{"compound": "AuInBi", "space_group": "P63mc", "system": "(11-20) surface, 6.7 Å film", "method": "HSE", "work function [eV]": 4.43}
{"compound": "Y₅Cu₄Al", "space_group": "P4/mmm, no. 123", "system": "(110) face, film thickness 7.3 Å", "method": "GGA-PBEsol", "work function [eV]": 3.37}
{"compound": "BaNiCu2", "space_group": "R3m", "system": "(11-20) surface, 8.3 Å film", "method": "HSE", "work function [eV]": 2.61}
{"compound": "Rh4Zn3Sb", "space_group": "I4/mmm", "system": "(100) surface, 10.8 Å film", "method": "GGA-PBEsol", "work function [eV]": 4.81}
{"compound": "RhPtNi2", "space_group": "P4mm", "system": "(110) surface, 5.7 Å film", "method": "GGA-PBEsol", "work function [eV]": 5.26}
{"compound": "MnFe₄Ni₅", "space_group": "P4/m, no. 83", "system": "(101) face, film thickness 8.9 Å", "method": "r²SCAN", "work function [eV]": 4.04}
{"compound": "TiCu₂", "space_group": "Cmcm, no. 63", "system": "(010) face, film thickness 11.3 Å", "method": "LDA", "work function [eV]": 4.78}
{"compound": "Nb₅Cr₄Fe", "space_group": "P4/mmm, no. 123", "system": "(110) face, film thickness 8.6 Å", "method": "HSE", "work function [eV]": 4.42}
{"compound": "Co2Ni3", "space_group": "I4/mmm", "system": "(110) surface, 5.2 Å film", "method": "GGA-PBEsol", "work function [eV]": 4.97}
{"compound": "Fe5Ni", "space_group": "C2/m", "system": "(010) surface, 7.3 Å film", "method": "GGA-PBEsol", "remark": "not the ground state", "work function [eV]": 4.03}
{"compound": "Hf₂Co₃Al", "space_group": "P6₃/mmc, no. 194", "system": "(101̄0) face, film thickness 4.3 Å", "method": "GGA-PBEsol", "work function [eV]": 3.83}
{"compound": "Hf₂TiMoSi₂", "space_group": "P2₁/m, no. 11", "system": "(100) face, film thickness 13.8 Å", "method": "r²SCAN+SOC", "work function [eV]": 3.20}
{"compound": "MgPd8", "space_group": "I4/mmm", "system": "(110) surface, 11.7 Å film", "method": "r²SCAN+SOC", "work function [eV]": 4.97}
{"compound": "Zr₂ZnSi", "space_group": "Amm2, no. 38", "system": "(010) face, film thickness 3.8 Å", "method": "GGA-PBEsol", "work function [eV]": 3.84}
{"compound": "PdZn5", "space_group": "Cmmm", "system": "(010) surface, 5.8 Å film", "method": "r²SCAN+SOC", "work function [eV]": 4.41}
{"compound": "MgAg₃", "system": "(0001)-oriented slab, around 7 angstroms thick, outermost silver swapped out for copper", "method": "HSE", "work function [eV]": 3.88}
{"compound": "Fr2BiF6", "system": "(10-11) film, about 8 Å thick (on the ordered crystal's own axes), with Br for the outermost F", "method": "GGA-PBEsol", "remark": "doubtful", "work function [eV]": 6.37}
{"compound": "Sc₄CoCu₃", "space_group": "P4/mmm, no. 123", "system": "(110) face, film thickness 8.9 Å", "method": "HISS", "remark": "doubtful", "work function [eV]": 3.62}
{"compound": "Ti₃GaC", "space_group": "P4/mbm, no. 127", "system": "(100) face, film thickness 11.6 Å", "method": "HSE", "work function [eV]": 2.64}
{"compound": "BaMg₅Pt₂", "space_group": "Immm, no. 71", "system": "(010) face, film thickness 8.2 Å", "method": "r²SCAN", "work function [eV]": 3.24}
{"compound": "V₄GeSiN₂", "space_group": "P6̄m2, no. 187", "system": "(112̄0) face, film thickness 5.9 Å", "method": "r²SCAN", "work function [eV]": 4.26}
{"compound": "PtPd₈", "space_group": "I4/mmm, no. 139", "system": "(001) face, film thickness 3.9 Å", "method": "r²SCAN", "work function [eV]": 5.08}
{"compound": "Mg₂HfZr₃N₆", "space_group": "C2/m, no. 12", "system": "(010) face, film thickness 14.3 Å", "method": "vdW-DF3-opt2", "work function [eV]": 3.26}
{"compound": "ThSi2-type YSi2", "space_group": "I41/amd", "system": "(110) surface, 5.5 Å film", "method": "HISS", "work function [eV]": 3.93, "measured": "YSi2 (phase not stated): work function = 3.2 eV (thermionic emission)"}
{"compound": "Sc₂InN", "system": "(101̄0)-oriented slab, thickness t ≈ 14 Å (ordered-cell indices)", "method": "GGA-PBEsol", "work function [eV]": 3.33}
{"compound": "MoCo₂Ni", "space_group": "I4̄m2, no. 119", "system": "(100) face, film thickness 5.3 Å", "method": "GGA-PBEsol", "work function [eV]": 4.76}
{"compound": "ScGeTe₄", "space_group": "Cmc2₁, no. 36", "system": "atomically thin sheet, layer count 1", "method": "SOGGA", "work function [eV]": 4.87}
{"compound": "HfRhAl", "space_group": "Pnma", "system": "(001) surface, 11.2 Å film", "method": "r²SCAN+SOC", "work function [eV]": 3.88}
{"compound": "Co2Ge3", "system": "(010) film, about 10 Å thick, with Si for the outermost Ge", "method": "LDA", "work function [eV]": 4.66}
{"compound": "La3Au2As4", "space_group": "C2/m", "system": "(110) surface, 7.9 Å film", "method": "HSE", "work function [eV]": 3.96}
{"compound": "ScNbGe", "space_group": "P4/nmm, no. 129", "system": "(001) face, film thickness 14.8 Å", "method": "GGA-PBEsol", "work function [eV]": 2.69}
{"compound": "Pd₄Au₄Ag", "space_group": "I4/mmm, no. 139", "system": "(100) face, film thickness 8.4 Å", "method": "HSE", "work function [eV]": 5.18}